Computed values

r2SCAN+rVV10 predicts that a parallel bilayer of InSe with its upper layer shifted 1/6 of the cell's long diagonal from AbbA AbbA stacking (at +4% biaxial strain, sites lettered from the bottom, anions in capitals, AbbA BccB is at 1/3) (remark: not checked against measurements) has a total energy relative to the AbbA BccB-stacked bilayer of 71.82 meV per unit cell, a spacing of the atomic planes bounding the van der Waals gap of 3.540 angstrom and a potential step ΔV (upper minus lower vacuum) of 4.9 mV.